Compound; Space group; Case; expt.; Theory; Remark; Calculated VBM–CBM gap [eV]
Ta5W2C7; R-3m; -; -; DFT-r2SCAN; -; 0.00
CaZn2S2Se; Imm2; -; -; DFT-PBEsol; -; 1.80
Cd2Hg2S2TeSe; Pm; +2.4% uniaxial strain along [001], other dimensions held; -; DFT-HSE06; doubtful: the step to a band edge, which was taken from another method's bands, may not hold here; 0.00
GaAlSb2; P-4m2; -; -; PW91; -; 0.66
SnC; P63mc; under uniaxial strain of -1.5% in the [1-100] direction; -; HSE03; -; 1.56
Cd3HgSe3Te; P3m1; -; -; DFT-PBE; -; 0.00
omeiite (OsAs2); -; -; band gap = 0.9 eV (C18); DFT-HSE06; -; 1.26
perovskite KMgF3; Pm-3m; -1.5% uniaxial strain along [110]; -; DFT-PBEsol; -; 7.18
cubic LaCoO3; -; -; LaCoO3 (R-3c): band gap = 0.3 eV; AM05; -; 0.00
InAl7N8; P3m1; -; -; HSE06@PBE; -; 2.60
InAlN2; P3m1; +0.75% uniaxial strain along [0001]; Al0.5In0.5N (alloy, wurtzite, P63mc): optical gap = 2.56 eV (film, sputtered on sapphire, degenerate n-type 10^20-10^21 cm-3, Burstein-Moss shifted); DFT-PBEsol; -; 0.87
Ca3Ga8; Immm; biaxially strained by +2% in the (001) plane; -; DFT-r2SCAN; -; 0.00